DFT results

Within PBE, wurtzite AlSb in P63mc (-0.5% biaxial strain in the (11-20) plane) is found to have an electron effective mass of 0.15 m₀. In experiments on unstrained AlSb (zincblende, F-43m), the electron mass is 0.39 m_e.
Within PBE, TiAs in Fm-3m, no. 225 is found to have an average DOS within approximately ±0.2 eV of the Fermi level of 0.791 states/eV per atom, an average Fermi velocity of 4.319 10⁵ m/s, a VRH shear modulus G of 61.22 GPa, a Young's modulus (Voigt–Reuss–Hill average) of 156.3 GPa, a relative energy vs. the P63/mmc polymorph of 99.94 meV/atom and a νH of 0.276.
Within PBE, PbGeCSi in P3m1 (-1.2% biaxial strain in the (0001) plane) (remark: doubtful: it includes the strain energy of another functional's geometry) is found to have a strain-induced change in total energy of 16.24 meV/atom.
Within PBEsol, GeSi4C5 in I-4m2 is found to have an E_form of -0.1 eV atom⁻¹.
Within SevenNet-0 (machine-learned potential), Nb2Ta2HfC5 in R3m, no. 160 (remark: without LO-TO splitting) is found to have a highest Γ-point phonon frequency of 628 cm^-1.
In7GdK2 in Cmcm, no. 63 was studied in PBE+U, where its average volume per atom equals 30 Å3/atom.
VGaGe2 in P3m1, no. 156 was studied in PBE, where its average volume per atom equals 19 Å3/atom.
Within PET-MAD-S 1.6 (machine-learned potential), GeHf5N8 in I-4, no. 82 is found to have an E_form of -1.5 eV atom⁻¹.